Simulation summary

1. Sc$_3$In$_2$Al in P4/mmm, No. 123, indium-site germanium, 1 in 8: rev-vdW-DF2 near-Fermi-level density of states (DOS, window half-width ≈ 0.4 eV) 0.851 states/eV per atom
2. Ta$_2$Ir$_2$Au in P4/mbm, No. 127, tantalum-site titanium, 25% Ti: r²SCAN+SOC near-Fermi-level density of states (DOS, window half-width ≈ 0.4 eV) 0.537 states/eV per atom
3. discandium carbide in P$\bar{3}$m1, No. 164, scandium-site antimony, 1 in 18: vdW-DF2 near-Fermi-level density of states (DOS, window half-width ≈ 0.4 eV) 0.827 states/eV per atom
4. Ni$_{12}$AlAs$_3$ in P4/mmm, No. 123, nickel-site cobalt (site 3 of 5), 8.33% Co: hybrid DFT (HSE06) near-Fermi-level density of states (DOS, window half-width ≈ 0.4 eV) 0.193 states/eV per atom, spin polarisation in the vicinity of the Fermi level 43.12 %, M$_{tot}$ per cell 8.806 Bohr magnetons, highest spin magnetic moment among all atomic sites 1.852 Bohr magnetons
5. TaSi$_6$C$_7$ in R3m, No. 160: PBEsol+SOC (remark: doubtful: the average over energy may be far from the value at the Fermi level itself, and can even change the other way) near-Fermi-level density of states (DOS, window half-width ≈ 0.4 eV) 0.157 states/eV per atom
6. D019 MoIr$_3$, molybdenum-site indium, 25% In: DFT (r2SCAN) near-Fermi-level density of states (DOS, window half-width ≈ 0.4 eV) 0.515 states/eV per atom
7. Ca$_3$La$_5$Se$_8$ in R$\bar{3}$m, No. 166, neutral calcium-on-selenium antisite (next to 3 Ca and 3 La), 32-atom cell: DFT-PBEsol near-Fermi-level density of states (DOS, window half-width ≈ 0.4 eV) 0.492 states/eV per atom
8. NiCu$_3$ in I4/mmm, No. 139: HSEsol near-Fermi-level density of states (DOS, window half-width ≈ 0.4 eV) 0.283 states/eV per atom
9. TiRh$_4$Zn$_2$Ge in P4/mmm, No. 123, germanium-site lead, 1 in 4: HISS near-Fermi-level density of states (DOS, window half-width ≈ 0.4 eV) 0.228 states/eV per atom
10. CaZnAl in C2/m, Au substituting for Zn, 1 in 12: hybrid DFT (HSE06) near-Fermi-level density of states (DOS, window half-width ≈ 0.4 eV) 0.397 states/eV per atom
11. Au$_3$Cu$_2$ in I4/mmm, No. 139: DFT (LDA) (remark: doubtful) near-Fermi-level density of states (DOS, window half-width ≈ 0.4 eV) 0.245 states/eV per atom
12. Rh$_5$PtAl$_6$ in Cmmm, No. 65, neutral aluminum vacancy (next to 6 Al, 1 Pt and 7 Rh), 36-atom cell: DFT-PBEsol near-Fermi-level density of states (DOS, window half-width ≈ 0.4 eV) 0.278 states/eV per atom